First-principles data

O<sub>6</sub>P<sub>4</sub>S<sub>4</sub> in #120 was studied in r2SCAN+rVV10, where its average Bader volume of P equals 5.1 Å³, its average Bader volume of O equals 15.3 Å³ and its average Bader volume of S equals 37.4 Å³.
C<sub>5</sub>H<sub>6</sub>ClN<sub>3</sub>O in #62 was studied in r2SCAN+rVV10, where its average Bader volume of C equals 7.0 Å³, its average Bader volume of H equals 6.5 Å³, its average Bader volume of O equals 15.1 Å³, its average Bader volume of N equals 14.7 Å³ and its average Bader volume of Cl equals 29.4 Å³.